(111) Co4Mn3Ge6 surface (space group Cmm2)
functional: r²SCAN
surface energy σ: 1.3 J/m²

(105) Mn2MgLa2P2N2 surface (space group I4/mmm)
functional: r²SCAN
surface energy σ: 0.9 J/m²

MnCo2As (space group Cmcm), (010) surface
functional: r²SCAN
surface energy σ: 0.7 J/m²

lautite (CuAsS), (100)-oriented surface
functional: r²SCAN
surface energy σ: 0.5 J/m²

(101) orthorhombic cobalt diselenide surface
functional: r²SCAN
surface energy σ: 0.5 J/m²

(100) Co4Mn2SbAs surface (space group P4/mmm)
functional: r²SCAN
surface energy σ: 1.6 J/m²

KMgH3 (space group Pm-3m), (210) surface
functional: r²SCAN
surface energy σ: 0.6 J/m²

(021) AlGaTeSe2 surface (space group Cc)
functional: r2SCAN+rVV10
surface energy σ: 0.6 J/m²

Mn4PdPt3 (space group I4/mmm), (101) surface
functional: r2SCAN+rVV10
surface energy σ: 2.0 J/m²

Zr2Nb4Mn7 (space group R-3m), (11-26) surface, no spin
functional: PBEsol
surface energy σ: 2.9 J/m²

(101) aluminum phosphate surface (space group Imma)
functional: r²SCAN
surface energy σ: 0.5 J/m²

Zn2SnSbAsTe (space group P3m1), (01-12) surface
functional: r2SCAN+rVV10
surface energy σ: 0.6 J/m²

(10-12) MoLa2O6 surface (space group P-3)
functional: r²SCAN
surface energy σ: 0.7 J/m²

SrCaGe2O6 (space group Pmn21), (210) surface
functional: r²SCAN
surface energy σ: 1.0 J/m²

(2-1-13) BeCuCo3Si3 surface (space group R3), spin-unpolarized
functional: r²SCAN
surface energy σ: 2.0 J/m²

(110) RuAuCa2O6 surface (space group Imma)
functional: r²SCAN
surface energy σ: 0.9 J/m²

(140) Ir2RuMn3Si3 surface (space group Amm2)
functional: r²SCAN
surface energy σ: 2.0 J/m²

c-Zr3N4 (space group I-43d), (411) surface
functional: r²SCAN
remark: may be polar
surface energy σ: 2.2 J/m²

(101) strontium bromide surface (space group Pnma)
functional: r²SCAN
surface energy σ: 0.2 J/m²

Ca2TaWO6 (space group P21/c), (011) surface
functional: r²SCAN
surface energy σ: 1.3 J/m²

(0001) ordered Mg3Sb1.5As0.5 surface (space group P3m1)
functional: r2SCAN+rVV10
surface energy σ: 0.6 J/m²

(130) CoW2TiB3 surface (space group Cmcm), spin-unpolarized
functional: r²SCAN
surface energy σ: 3.4 J/m²

Sc6Mn3Ni7Ga2 (space group C2/m), (001) surface
functional: r²SCAN
surface energy σ: 1.9 J/m²

CsRbK4P2 (space group R-3m), (0001) surface
functional: r²SCAN
surface energy σ: 0.2 J/m²

(100) Nb2LaO6 surface (space group Pnma)
functional: r²SCAN
surface energy σ: 1.2 J/m²

(001) perovskite ScErO3 surface
functional: r²SCAN
surface energy σ: 1.6 J/m²

(100) InLuF6 surface (space group Fm-3m)
functional: r²SCAN
remark: may be polar
surface energy σ: 1.6 J/m²

(107) Pd3Ni2 surface (space group I4/mmm)
functional: r²SCAN
surface energy σ: 1.6 J/m²

(13-3) Zn3Te2Se surface (space group Cc)
functional: r2SCAN+rVV10
surface energy σ: 0.5 J/m²

(112) Mn2CaGe2H surface (space group P4/mmm)
functional: r²SCAN
surface energy σ: 1.1 J/m²

(110) Bi4In3CdLi surface (space group P-43m)
functional: r2SCAN+rVV10
surface energy σ: 0.4 J/m²

(201) AlCo5Si2 surface (space group Pbam)
functional: r²SCAN
surface energy σ: 2.0 J/m²